Computed values

formula; case; functional; remark; result
ligand substitution in aqueous medium ([Zr(OH)₄(H₂O)₂] + C₆H₁₃NO₄ ⇄ [Zr(C₆H₁₀NO₄)(OH)(H₂O)₂] + 3 H₂O); ligand, in any protonation state: bicinate; ωB97M-V/SMD//B3LYP-D4 with 12 explicit outer waters; not checked against measurements, and ωB97M-V/SMD's mean absolute error on binding constants is 2.5 log units; "log_10 K (25 °C) 9.2; standard molar Gibbs energy of reaction at 25 °C -52.6 kJ mol⁻¹"
aqueous complexation reaction [TiO(OH)₄]²⁻ + C₃H₆O₃ = [TiO(C₃H₄O₃)(OH)₂]²⁻ + 2 H₂O; ligand, in any protonation state: L-lactate; ωB97M-V/C-PCM//B3LYP-D4 with no outer waters; not checked against measurements, and ωB97M-V/SMD's mean absolute error on binding constants is 9.3 log units; log_10 K (25 °C) 17.5
the aqueous equilibrium [Pt(NH3)(OH)4(H2O)] + NH3 ⇌ [Pt(NH3)2(OH)4] + H2O; -; ωB97M-V/C-PCM//B3LYP-D4 with no outer waters; not checked against measurements, and ωB97M-V/SMD's mean absolute error on binding constants is 9.3 log units; log_10 K (25 °C) 12.0
the aqueous equilibrium [WO(OH)3(H2O)2] + C3H4O4 ⇌ [WO(C3H2O4)(OH)(H2O)2] + 2 H2O; ligand, in any protonation state: malonate; r²SCAN-D4/SMD//B3LYP-D4 with no outer waters; not checked against measurements, and ωB97M-V/SMD's mean absolute error on binding constants is 9.3 log units; log_10 K (25 °C) 6.1
the aqueous equilibrium [Hf(C2O4)(OH)4]²⁻ + C2H2O4 ⇌ [Hf(C2O4)2(OH)2(H2O)]²⁻ + H2O; ligand, in any protonation state: oxalate; ωB97M-V/SMD//B3LYP-D4 with 12 explicit outer waters plus a DLPNO-CCSD(T) correction found without them; not checked against measurements, and ωB97M-V/SMD's mean absolute error on binding constants is 2.5 log units; log_10 K (25 °C) 17.9
aqueous equilibrium [VO(C2HO4)(OH)(H2O)2]⁺ + C2H2O4 ⇌ [VO(C2HO4)(C2H2O4)(OH)(H2O)2]⁺; ligand, in any protonation state: oxalate; ωB97M-V/SMD//B3LYP-D4 with no outer waters; not checked against measurements, and ωB97M-V/SMD's mean absolute error on binding constants is 9.3 log units; "log_10 K (25 °C) -3.7; standard molar Gibbs energy of reaction at 25 °C 20.9 kJ mol⁻¹"
reaction of [TaOF₂(OH)₂(H₂O)]⁻ with HF in water to give [TaOF₃(OH)(H₂O)]⁻ and H₂O; -; r²SCAN-D4/SMD//B3LYP-D4 with 12 explicit outer waters; not checked against measurements, and ωB97M-V/SMD's mean absolute error on binding constants is 2.5 log units; log_10 K (25 °C) 5.0
aqueous ligand substitution [ReO₃(OH)(H₂O)] + C₂H₅NO₂ → [ReO₃(C₂H₄NO₂)(H₂O)] + H₂O; ligand, in any protonation state: glycinate; r²SCAN-D4/SMD//B3LYP-D4 with no outer waters; not checked against measurements, and ωB97M-V/SMD's mean absolute error on binding constants is 9.3 log units; log_10 K (25 °C) 3.6
the aqueous equilibrium [Sn(OH)4(H2O)2] + C10H16N2O8 ⇌ [Sn(C10H12N2O8)(H2O)2] + 4 H2O; ligand, in any protonation state: ethylenediaminetetraacetate; r²SCAN-D4/SMD//B3LYP-D4 with no outer waters; not checked against measurements, and ωB97M-V/SMD's mean absolute error on binding constants is 9.3 log units; log_10 K (25 °C) 22.7
the aqueous equilibrium [ReO3(OH)(H2O)] + C4H6O6 ⇌ [ReO3(C4H5O6)(H2O)] + H2O; ligand, in any protonation state: L-tartrate; PBE0-D3(BJ)/SMD//B3LYP-D4 with no outer waters; not checked against measurements, and ωB97M-V/SMD's mean absolute error on binding constants is 9.3 log units; log_10 K (25 °C) -1.9
the aqueous equilibrium [TiO(OH)4]²⁻ + C9H7NO ⇌ [TiO(C9H6NO)(OH)3]²⁻ + H2O; ligand, in any protonation state: 8-hydroxyquinolinate; ωB97M-V/SMD//B3LYP-D4 with 12 explicit outer waters; not checked against measurements, and ωB97M-V/SMD's mean absolute error on binding constants is 2.5 log units; "log_10 K (25 °C) 8.3; standard molar Gibbs energy of reaction at 25 °C -47.6 kJ mol⁻¹"
reaction of [TeO(C₂H₃O₂)(OH)₄]⁻ with C₂H₄O₂ in water to give [TeO(C₂H₃O₂)₂(OH)₃]⁻ and H₂O; ligand, in any protonation state: acetate; ωB97M-V/SMD//B3LYP-D4 with 12 explicit outer waters plus a DLPNO-CCSD(T) correction found without them; not checked against measurements, and ωB97M-V/SMD's mean absolute error on binding constants is 2.5 log units; log_10 K (25 °C) -4.3
the aqueous equilibrium [Sn(C2O4)(OH)2(H2O)2] + C2H2O4 ⇌ [Sn(C2O4)2(H2O)2] + 2 H2O; ligand, in any protonation state: oxalate; ωB97M-V/SMD//B3LYP-D4 with 12 explicit outer waters plus a DLPNO-CCSD(T) correction found without them; not checked against measurements, and ωB97M-V/SMD's mean absolute error on binding constants is 2.5 log units; log_10 K (25 °C) 5.1
ligand substitution in aqueous medium ([Zr(OH)₄(H₂O)₂] + C₆H₅NO₂ ⇄ [Zr(C₆H₄NO₂)(OH)₃(H₂O)] + 2 H₂O); ligand, in any protonation state: picolinate; LC-ωPBE-D3(BJ)/SMD//B3LYP-D4 with no outer waters; not checked against measurements, and ωB97M-V/SMD's mean absolute error on binding constants is 9.3 log units; log_10 K (25 °C) 10.1
ligand-exchange equilibrium [Hf(OH)₂(H₂O)₆]²⁺ + C₂H₅NO₂ ⇌ [Hf(C₂H₄NO₂)(OH)(H₂O)₄]²⁺ + 3 H₂O in water; ligand, in any protonation state: acetohydroxamate; LC-ωPBE-D3(BJ)/SMD//B3LYP-D4 with no outer waters; not checked against measurements, and ωB97M-V/SMD's mean absolute error on binding constants is 9.3 log units; log_10 K (25 °C) 14.0
conversion of [Ge(OH)₆]²⁻ and C₆H₅NO₂ to [Ge(C₆H₄NO₂)(OH)₅]²⁻ and H₂O in the aqueous phase; ligand, in any protonation state: picolinate; DLPNO-CCSD(T)/CBS//B3LYP-D4 plus ωB97M-V/SMD solvation with no outer waters; not checked against measurements, and ωB97M-V/SMD's mean absolute error on binding constants is 9.3 log units; log_10 K (25 °C) 8.0